Calculated properties

r2SCAN run on Cr4ZrMo3N8 (chromium zirconium molybdenum nitride) in Cm, -3.6% strain applied along the [010] axis finished: DOS within ~0.4 eV of E_F = 0.512 states/eV per atom
PBEsol run on Au3Cu5Sb8 (gold copper antimonide) in P-3m1, biaxially strained by +1% in the (0001) plane finished: DOS within ~0.4 eV of E_F = 0.427 states/eV per atom, E(ε) − E(0) = 1.706 meV/atom, average in-plane stress (tensile positive) = 1.491 GPa
r2SCAN run on μ-Nb7Co6 finished: DOS within ~0.4 eV of E_F = 1.029 states/eV per atom
PBEsol run on L10 iron palladium, collinear AFM, moments changing sign from one (110) plane to the next (remark: doubtful) finished: DOS within ~0.4 eV of E_F = 1.654 states/eV per atom
optB86b-vdW run on PdSb3 (palladium antimonide) in Im-3 finished: DOS within ~0.4 eV of E_F = 0.483 states/eV per atom
r2SCAN+rVV10 run on Pt3Pd5Si8 in Pm, +3.6% shear strain between [001] and [010] finished: DOS within ~0.4 eV of E_F = 0.247 states/eV per atom
PBE run on lanthanum monoantimonide (LaSb) in I4/mmm, with the lattice vectors of NdSb finished: DOS within ~0.4 eV of E_F = 0.208 states/eV per atom
TPSS run on Ti4V3N7 (titanium vanadium nitride) in C2/m finished: DOS within ~0.4 eV of E_F = 0.461 states/eV per atom
SCAN run on Co3Ni2Si10 in C2/m, +1.5% uniaxial strain along [010] finished: DOS within ~0.4 eV of E_F = 0.208 states/eV per atom
PBE run on W6C5 in C2/m finished: DOS within ~0.4 eV of E_F = 0.350 states/eV per atom
PBE run on intermetallic Mn6PtNi5 in P2/m finished: DOS within ~0.4 eV of E_F = 0.670 states/eV per atom, spin polarization around the Fermi energy = -36.63 %, maximum atom-resolved spin moment = 3.631 μB
optB88-vdW run on NbMoS3Se in P3m1, at a pressure of 1.5 GPa finished: DOS within ~0.4 eV of E_F = 0.367 states/eV per atom